Computed values

We ran LDA+SOC on zincblende Si0.5Ge0.5 (at 2 GPa) (remark: doubtful: it includes the strain energy of another functional's geometry) and found that its relative enthalpy (H − H_wurtzite) is -11.92 meV atom⁻¹.

When 3C-AlN (at 3 GPa) is calculated with PW91, the relative enthalpy (H − H_wurtzite) is 21.96 meV atom⁻¹.

We ran PW91 on zincblende CdS (at 3 GPa) (remark: doubtful: it includes the strain energy of another functional's geometry) and found that its relative enthalpy (H − H_wurtzite) is 1.94 meV atom⁻¹.

We ran PET-MAD-S 1.6 (machine-learned potential) on zincblende GaSb (at 2 GPa) and found that its relative enthalpy (H − H_wurtzite) is -13.62 meV atom⁻¹.